Computed values

According to r2SCAN+rVV10, a zero-bias MIM junction of FE HfO<sub>2</sub>(001) (Pca2_1) with W(110) on both sides (8 cation planes thick, bcc W strained to fit the film, abrupt single-domain model, polarization counted from cubic fluorite, with 1/2 O added for each outermost cation at its top interface, polarized toward the top interface, planes counted from the interface that the polarization points away from) (remark: not checked against measurements) has a layer-averaged cation Bader charge (cation layer 7) of 2.65 e and a layer-averaged cation Bader charge (cation layer 8) of 2.44 e. According to r2SCAN+rVV10, a shorted capacitor of polar (Pca21) HfO2 (001) between Ti-ended TiN(111) electrodes (8 cation planes thick, rock-salt TiN strained to fit the film, abrupt single-domain model, polarization counted from cubic fluorite, with 1/2 O removed for each outermost cation at its top interface, polarized toward the top interface, planes counted from the interface that the polarization points away from) (remark: not checked against measurements) has a layer-averaged cation Bader charge (cation layer 7) of 2.62 e and a layer-averaged cation Bader charge (cation layer 8) of 1.47 e. According to r2SCAN+rVV10, the SrVO<sub>3</sub>(001)/PbTiO<sub>3</sub>(001)/SrRuO<sub>3</sub>(001) stack, listed top to bottom, with both electrodes SrO-terminated and tetragonal P4mm PbTiO<sub>3</sub>, short-circuited (17 cation planes thick, ending in TiO2, cubic perovskite SrRuO3 and cubic perovskite SrVO3 strained to fit the film, abrupt single-domain model, polarized away from the top interface, planes counted from the interface that the polarization points away from) (remark: not checked against measurements) has a layer-averaged cation Bader charge (cation layer 7) of 2.31 e, a layer-averaged cation Bader charge (cation layer 8) of 1.44 e, a layer-averaged cation Bader charge (cation layer 9) of 2.31 e, a layer-averaged cation Bader charge (cation layer 10) of 1.44 e, a layer-averaged cation Bader charge (cation layer 11) of 2.31 e and a layer-averaged cation Bader charge (cation layer 12) of 1.44 e. At the r2SCAN+rVV10 level, a wurtzite-phase Al<sub>0.67</sub>Sc<sub>0.33</sub>N(0001) layer between two molybdenum (110) contacts held at the same potential (8 cation planes thick, ordered alloy with zigzag chains of the rarer cation, bcc Mo strained to fit the film, single domain, with Mg in place of all the outermost cations at its top interface, polarized away from the top interface, planes counted from the interface that the polarization points away from) (remark: not checked against measurements) shows a layer-averaged cation Bader charge (cation layer 7) of 2.24 e and a layer-averaged cation Bader charge (cation layer 8) of 2.06 e. According to r2SCAN+rVV10, a zero-bias MIM junction of FE Hf<sub>0.5</sub>Zr<sub>0.5</sub>O<sub>2</sub>(001) (Pca2_1) with W(110) on both sides (8 cation planes thick, ordered alloy, bcc W strained to fit the film, abrupt single-domain model, polarization counted from cubic fluorite, with Hf in place of all the outermost cations at its top interface, polarized away from the top interface, planes counted from the interface that the polarization points away from) (remark: not checked against measurements) has a layer-averaged cation Bader charge (cation layer 7) of 2.66 e and a layer-averaged cation Bader charge (cation layer 8) of 2.28 e. According to r2SCAN+rVV10, a zero-bias junction of FE ZrO<sub>2</sub>(001) (Pca2_1) with O-terminated RuO<sub>2</sub>(100) on both sides (8 cation planes thick, rutile RuO2 strained to fit the film, abrupt single-domain model, polarization counted from cubic fluorite, polarized from bottom to top, with one O moved from the film's outermost layer into the electrode at the bottom interface, one per 80 Å², neutral cell, planes counted from the interface that the polarization points away from) (remark: not checked against measurements; an electrode reconstructed; the film's middle turned into the tetragonal phase) has a layer-averaged cation Bader charge (cation layer 7) of 2.67 e and a layer-averaged cation Bader charge (cation layer 8) of 2.63 e. At the r2SCAN+rVV10 level, the Pd(111)/Al<sub>0.67</sub>Sc<sub>0.33</sub>N(0001)/Pt(111) capacitor, listed top to bottom, with wurtzite Al<sub>0.67</sub>Sc<sub>0.33</sub>N, short-circuited (8 cation planes thick, ordered alloy with zigzag chains of the rarer cation, fcc Pt and fcc Pd strained to fit the film, abrupt single-domain model, polarized toward the top interface, planes counted from the interface that the polarization points away from) (remark: not checked against measurements) shows a layer-averaged cation Bader charge (cation layer 7) of 2.23 e and a layer-averaged cation Bader charge (cation layer 8) of 2.16 e. At the r2SCAN+rVV10 level, a short-circuited capacitor of orthorhombic Pca2_1 Hf<sub>0.5</sub>Zr<sub>0.5</sub>O<sub>2</sub>(001) with TaC(001) electrodes (N = 8 cation planes, ordered alloy, strained rock-salt TaC fitted to the film, atomically sharp single-domain model, polarization referenced to cubic fluorite, plane index rising from the interface P points away from) (remark: not checked against measurements; the electrode is strained by up to 5.3%) shows a layer-averaged cation Bader charge (cation layer 7) of 2.66 e and a layer-averaged cation Bader charge (cation layer 8) of 2.46 e.